We ran the study of adsorption in BEEF-vdW (on RPBE's structures) on the (111) surface of Li2CdIn (F-43m) and found that its σ(E<sub>ads</sub>) of COOH from the BEEF-vdW ensemble is 0.29 eV, its BEEF-vdW ensemble standard deviation of E<sub>ads</sub>(COOH) − E<sub>ads</sub>(HCOO) is 0.17 eV and its σ(E<sub>ads</sub>) of HCOO from the BEEF-vdW ensemble is 0.36 eV.